Calculated properties

We ran r2SCAN on the (102) surface of Nb5Si2As [I4/mcm] and found that its work function is 4.1 eV.
When the (121) surface of orthorhombic FeCo2B [Pnma] is calculated with r2SCAN, the work function is 4.8 eV.
We ran r2SCAN on the (10-14) surface of Hf2CN [R-3m] and found that its work function is 2.7 eV.
When the (110) surface of cubic MgCu4Sn [F-43m] is calculated with r2SCAN, the work function is 4.2 eV.
When the (101) surface of monoclinic Ti5NbC4 [C2/m] is calculated with r2SCAN, the work function is 4.1 eV.
We ran r2SCAN on the (112) surface of orthorhombic TiRhSi [Pnma] and found that its work function is 4.5 eV.
We ran r2SCAN on the (121) surface of Sm3Cu4Sn4 [Immm] and found that its work function is 3.9 eV.
When the (10-2) surface of triclinic Ni2V4O9 [P-1] is calculated with r2SCAN, the work function is 4.4 eV.
We ran r2SCAN on the (311) surface of orthorhombic NbRuB [Pmma] and found that its work function is 4.5 eV.
When the (10-17) surface of rhombohedral Gd2C [R-3m] is calculated with r2SCAN+rVV10, the work function is 2.8 eV.
We ran r2SCAN+rVV10 on the (10-1) surface of monoclinic Sc5O7 [C2/m] and found that its work function is 2.3 eV.
We ran r2SCAN on the (221) surface of NbOs [Pm-3m] and found that its work function is 4.0 eV.
We ran r2SCAN+rVV10 on the (310) surface of Ta2CrB2 [P4/mbm] (no spin) and found that its work function is 4.5 eV.
When the (001) surface of tetragonal Ti5Si2Sb [I4/mcm] is calculated with r2SCAN, the work function is 4.2 eV.
We ran r2SCAN on the (111) surface of Rh2HfSn [I4/mmm] and found that its work function is 4.2 eV.
We ran r2SCAN+rVV10 on the (10-1) surface of In5Sn2Bi5 [C2/m] and found that its work function is 4.1 eV.